r²SCAN predicts that a neutral thallium monovacancy (VTl) (site 2 of 2) in TlRbBr₃ (R-3) (40 atoms per supercell, pure elements as reference) has an energy of formation of 2.1 eV.
r2SCAN+SOC gives a neutral Sr-on-La antisite in SrLaGe4 (I-4m2) (30-atom cell, from the pure elements) (remark: doubtful: it includes the strain energy of another functional's geometry) an energy of formation of 0.6 eV.
MS-PBEl gives a neutral thorium-on-magnesium antisite (ThMg) in C15 ThMg₂ (24-atom simulation cell, Mg-rich chemical potentials) (remark: doubtful: it includes the strain energy of another functional's geometry) an energy of formation of 0.3 eV.
r²SCAN predicts that a neutral yttrium self-interstitial (Yᵢ) in SnAu₅Y₆ (Cmmm) (36 atoms per supercell, pure elements as reference) has an energy of formation of 2.7 eV.